First-principles data

With DFT (LDA), we obtain for Ir2NiSn [P4/mmm] (on the lattice of Co2NiSn) a magnetization M of 0.00 μB/atom.